Calculations on Cd5Hg2Se7 in R3m with HSE06 yield a calculated Eg^dir of 0.802 eV.
With vdW-DF-cx, we obtain for PbHg2STe2 in #156 a cell volume per atom of 32.6 Å^3/atom.
Calculations on Bi3SbSTe5 in #160 with PET-OMat-S+D3(BJ) (machine-learned potential) yield a Hill shear modulus of 16.20 GPa, an aggregate Young's modulus Y (VRH) of 41.92 GPa, an elastic tensor component C11 of 61.51 GPa, an elastic tensor component C12 of 20.87 GPa, an elastic tensor component C13 of 25.33 GPa and an elastic tensor component C33 of 42.31 GPa.
With r2SCAN-L, we obtain for RuRh4Ni5 in #156 (+2.25% isotropic strain within the (0001) plane) a density of states N(E) averaged over approximately EF ± 0.2 eV of 1.613 states/eV per atom, a near-EF spin polarization of -34.59 % and a maximum local spin moment of 0.798 μB.